First-principles data

r²SCAN run on aluminum nitride (AlN) in P6_3mc, no. 186, brittle cleavage along a (10-10) sheet of C solutes occupying N lattice sites, hexagonal wurtzite, carbon at 1.62 atoms per nm² or 1 per 4 primitive cells in the plane, uncharged cell, to be split between atomic planes 1.79 Å apart exposing Al and N on both surfaces, C embedded in the host before separation (remark: on a k-mesh that may miss the band edges) finished: computed effective band gap counting any in-gap defect levels = 0.86 eV
r²SCAN run on gallium(III) phosphide (GaP) in F-43m, no. 216, (111)[1-10] shear loading, all other σij = 0 (remark: on a k-mesh that may miss the band edges) finished: computed band-gap energy under 17.5% shear deformation = 0.33 eV, computed band-gap energy under 21% shear deformation = 0.00 eV, computed band-gap energy under 24.5% shear deformation = 0.00 eV, computed band-gap energy under 28% shear deformation = 0.00 eV, computed band-gap energy under 31.5% shear deformation = 0.00 eV, computed band-gap energy under 35% shear deformation = 0.00 eV
HSE06 on r²SCAN geometries run on ZnS in F-43m, in tension along [110], other stresses relaxed (remark: on a coarse k-mesh that may miss the band edges) finished: band gap at the r2SCAN maximum stress = 2.50 eV
HSE06 on r²SCAN geometries run on SiC in F-43m, in hydrostatic tension (remark: on a coarse k-mesh that may miss the band edges) finished: band gap at the r2SCAN maximum stress = 2.15 eV
r²SCAN run on zirconium dioxide (ZrO2) in P2_1/c, no. 14, baddeleyite lattice, a < b < c, β = 99°, stretched along [010], other σij = 0 (remark: on a k-mesh that may miss the band edges) finished: computed band gap at 10% tensile strain = 3.69 eV, computed band gap at 11.2% tensile strain = 3.66 eV, computed band gap at 11.6% tensile strain = 3.67 eV, computed band gap at 11.9% tensile strain = 3.74 eV
HSE06 on r²SCAN+rVV10 geometries run on tin(IV) sulfide (SnS2) in P-3m1, no. 164, 1T polytype, uniaxial tension along [2-1-10], all other stress components relaxed (remark: past the first instability in r2SCAN+rVV10; on a coarse k-mesh that may miss the band edges) finished: band gap at the r2SCAN+rVV10 ideal strength = 0.66 eV
r²SCAN run on CdS in F-43m, cleavage on the (110) plane, cut between atomic planes 2.08 Å apart, with Cd and S outermost on both sides (remark: on a k-mesh that may miss the band edges) finished: computed band gap at a rigid opening of 0.15 Å = 1.51 eV, computed band gap at a rigid opening of 0.3 Å = 1.48 eV, computed band gap at a rigid opening of 0.45 Å = 1.45 eV, computed band gap at a rigid opening of 0.56 Å = 1.44 eV, computed band gap at a rigid opening of 0.6 Å = 1.43 eV, computed band gap at a rigid opening of 0.8 Å = 1.40 eV